{"compound": "the reaction Hf(NH2)Br3* → HfBr3* + NH2* on Hf/N-terminated HfN(100)", "method": "optB88-vdW//rev-vdW-DF2", "remark": "this method puts whole depositions too far uphill", "ΔE of reaction with adsorbates at infinite separation [eV]": 1.34}
{"compound": "reaction Ni(CH2CHCH2)(Cp)* → Ni(Cp)* + CH2CHCH2* on Ni/Si-terminated NiSi(010) (axes b < a < c)", "method": "r2SCAN+rVV10//rev-vdW-DF2", "remark": "this method puts whole depositions too far uphill", "ΔE of reaction with adsorbates at infinite separation [eV]": -1.79}
{"compound": "Si₄O₅N₂ in the amorphous state", "system": "reaction Si-N + HBr → Si-Br + H-N of one molecule with one Si-N bond, attack at Si bearing 2 O and 2 N, one 1.73 Å bond chosen as representative, leaving N attached to 3 Si with its other bonds 107° and 129° from it", "method": "r2SCAN+rVV10", "remark": "this method missed its lab check on reaction energies; a learned potential made the glass; the attacked bond doesn't fully break", "reaction energy relative to the gas-phase molecule and the pristine glass (negative = exothermic) [eV]": 1.39}
{"compound": "c-C5H5(a) → c-[CCHCHCHCH](a) + H(a) on Ir(100)", "method": "rev-vdW-DF2", "remark": "not checked against measurements", "ΔE of reaction with adsorbates at infinite separation [eV]": 0.57}
{"compound": "SiHF₃* dissociation to SiHF₂* + F* over Si-terminated HfSi(210) (lattice constants b < c < a)", "method": "r2SCAN+rVV10//rev-vdW-DF2", "remark": "not checked against measurements", "ΔE of reaction with adsorbates at infinite separation [eV]": 0.04}
{"compound": "silicon (001)-2x1 passivated with hydrogen except at the sites involved", "system": "reaction Ga(CH3)2* + H* → GaCH3* + CH4(g) (elimination from an adsorbed fragment; the group's CH3 leaves with the other site's H) at the two atoms of one dimer (Ge-Ga(CH3)2 and Ge-H), 2.36 nm² supercell", "method": "HSE06-D3(BJ)//r2SCAN+rVV10 with a CCSD(T) cluster correction", "remark": "not checked against measurements", "reaction energy ΔE with the products at infinite separation [eV]": 0.74, "reaction energy to the bound products, pre-desorption [eV]": 0.56, "ΔE for desorption of the volatile product [eV]": 0.18}
{"compound": "amorphous Al2O3 with 7.2 OH per nm²", "system": "etch step *Al + *OH + HI(g) → *Al-I + H2O(g) (HI turning OH into H2O), 1.11 nm² cell", "method": "RPBE//r2SCAN+rVV10", "remark": "not checked against measurements; one patch of a glass that a learned potential made; other bonds change too; the surface is metastable, as it has a lower form", "reaction energy ΔE = E(separated products) − E(separated reactants) [eV]": 0.07, "reaction energy from the separated reactants to the adsorbed products, before desorption [eV]": 0.00}
{"compound": "amorphous Si3N4 with 4.3 NH2 and 4.3 NH per nm²", "system": "reaction N-H* + InMe3 → N-InMe2* + CH4 (first ligand exchange), 1.16 nm² supercell", "method": "RPBE//r2SCAN+rVV10", "remark": "not checked against measurements; its edge-sharing tetrahedra may be unusually reactive; one patch of a glass that a learned potential made", "reaction energy after byproduct desorption, relative to the separated reactants [eV]": -0.77, "reaction energy from isolated reactants to adsorbed products (before desorption) [eV]": -0.65, "ΔE for desorption of the volatile product [eV]": -0.12}
{"compound": "clean Si(001)-2×1 at an in-plane strain of +1.5%", "system": "reaction Sn (adatom) + Si (top layer) → Sn (top layer) + Si (adatom) (an adatom's exchange into the top layer), 2.44 nm² surface cell", "method": "rev-vdW-DF2//r2SCAN+rVV10", "remark": "not checked against measurements", "reaction energy ΔE [eV]": 0.19}
{"compound": "decomposition of surface-bound PtI₂ to surface-bound PtI and iodine adatom on Pt(111)", "method": "RPBE//rev-vdW-DF2", "remark": "this method puts whole depositions too far uphill", "ΔE of reaction with adsorbates at infinite separation [eV]": 0.08}
{"compound": "Ge(111) with one H on each top Ge atom", "system": "etch step (*Ge)SiBr3 + Br(g) → *Ge• + SiBr4(g) (Br• breaking the last Si-Ge back bond, from the Si side), 1.25 nm² surface cell", "method": "r2SCAN+rVV10", "remark": "not checked against measurements; its electronic state is in doubt; without the halogen atom's spin-orbit coupling", "reaction energy ΔE = E(separated products) − E(separated reactants) [eV]": -1.00, "reaction energy from the separated reactants to the adsorbed products, before desorption [eV]": -1.32}
{"compound": "hydrogenated amorphous carbon (a-C:H) with 36% H (modelled as C96H54)", "system": "reaction C-C + HBr → C-Br + H-C of one molecule with one C-C bond, lowest found in a search over such bonds", "method": "r2SCAN+rVV10", "remark": "this method missed its lab check on reaction energies; the glass is a bond-switching model; the search may have missed a lower form", "reaction energy relative to the gas-phase molecule and the pristine glass (negative = exothermic) [eV]": -1.05}
{"compound": "clean InN(0001)-(2×2) with In adatoms", "system": "reaction Si2H6(g) → SiH3* + SiH3* (dissociative adsorption; SiH3 goes to the In adatom and SiH3 to the In rest atom) at an adatom and the nearest rest atom (bare In and bare In), 1.30 nm² surface cell", "method": "r2SCAN+rVV10", "remark": "not checked against measurements; its electronic state is in doubt", "reaction energy relative to the separated reactants [eV]": -0.86}
{"compound": "otherwise H-covered Si(110)", "system": "reaction SbH3(g) → SbH2* + H* (dissociative adsorption) at two top atoms that face each other across a trough (bare Si and bare Si), 1.25 nm² cell", "method": "HSE06-D3(BJ)//r2SCAN+rVV10", "remark": "not checked against measurements", "reaction energy relative to the separated reactants [eV]": -2.91}
{"compound": "bond-breaking step that turns adsorbed SiCl₄ into adsorbed SiCl₃ plus chlorine adatom on Si/Ti-terminated Ti₅Si₃(0001)", "method": "RPBE//rev-vdW-DF2", "remark": "not checked against measurements; the program warned about an electronic state", "ΔE of reaction with adsorbates at infinite separation [eV]": -2.21}
{"compound": "Ta₂O₅ in the amorphous state", "system": "reaction Ta-O + H2S → Ta-SH + H-O of one molecule with one Ta-O bond, attack on Ta bonded to 6 O, cleaving one typical 1.87 Å bond to O that bridges 2 Ta at 135°", "method": "r2SCAN on r2SCAN+rVV10 geometries", "remark": "the same calculation in r2SCAN+rVV10 missed its lab check on reaction energies; a learned potential made the glass; other bonds change too; the search is unsure in glasses with a metal; the molecule splits at another bond first; the attacked bond doesn't fully break", "reaction energy relative to the gas-phase molecule and the pristine glass (negative = exothermic) [eV]": 1.81}
{"compound": "formation of SiBr₂* and I* from adsorbed SiBr₂I on (010)-oriented ScSi with Sc/Si surface termination (Miller indices for c < a < b)", "method": "optB88-vdW//rev-vdW-DF2", "remark": "not checked against measurements", "ΔE of reaction with adsorbates at infinite separation [eV]": -1.35}
{"compound": "the reaction Al(CH3CH(CH2)CH3)I* → Al(CH3CH(CH2)CH3)* + I* on Al-terminated D023-ZrAl3(110)", "method": "RPBE//rev-vdW-DF2", "remark": "this method puts whole depositions too far uphill", "ΔE of reaction with adsorbates at infinite separation [eV]": -0.15}
{"compound": "reaction MoF₆* + SiI₃* → MoF₅* + SiFI₃* on the Si-terminated Mo₅Si₃(110) surface", "method": "rev-vdW-DF2", "remark": "this method puts whole depositions too far uphill", "ΔE of reaction with adsorbates at infinite separation [eV]": -0.24}
{"compound": "reaction TiI4* + Si* → TiI3* + SiI* on Si/Ti-terminated C54-TiSi2(131) (axes a < b < c)", "method": "rev-vdW-DF2", "remark": "this method puts whole depositions too far uphill", "ΔE of reaction with adsorbates at infinite separation [eV]": -0.07}
{"compound": "SiH₄* → SiH₃* + H* on F-precovered, Si-terminated tetragonal WSi₂(112) (16.9 F/nm²)", "system": "surface cell area 1.24 nm²", "method": "optB88-vdW//rev-vdW-DF2", "remark": "not checked against measurements; the surface itself rearranges; the layer rearranges into a lower form than its reference; the layer rearranges into a higher form than its reference, and a lower one may exist; the layer has a lower arrangement that the search missed; may include a further rebuilding of the surface", "ΔE of reaction with adsorbates at infinite separation [eV]": 0.30}
{"compound": "Zr₂Al₂O₇ in the amorphous state", "system": "reaction Al-O + H2 → Al-H + H-O of one molecule with one Al-O bond, for a representative 1.73 Å bond between the Al under attack (bound to 4 O) and the leaving-group O (bound to 2 Al and 1 Zr, at 117° and 130° to the bond)", "method": "PBE0-D3(BJ) on r2SCAN+rVV10 geometries", "remark": "the same calculation in r2SCAN+rVV10 missed its lab check on reaction energies; a learned potential made the glass; the search is unsure in glasses with a metal; the attacked bond doesn't fully break", "reaction energy relative to the gas-phase molecule and the pristine glass (negative = exothermic) [eV]": 1.04}
{"compound": "hydroxylated bixbyite Y₂O₃(111) with 3.1 bridging OH/nm²", "system": "reaction O-H* + TiCl4 → O-TiCl3* + HCl (first ligand exchange), 1.94 nm² surface cell", "method": "rev-vdW-DF2//r2SCAN+rVV10", "remark": "not checked against measurements; other bonds change too", "net reaction energy including product desorption, from separated reactants to separated products [eV]": -1.64, "energy cost of desorbing the gaseous product from the surface [eV]": 0.31}
{"compound": "SiF₂CH₃* scission to SiFCH₃* + F* on Si-terminated ZrSi₂ (021) (axis convention c < a < b)", "method": "rev-vdW-DF2", "remark": "not checked against measurements", "ΔE of reaction with adsorbates at infinite separation [eV]": 0.10}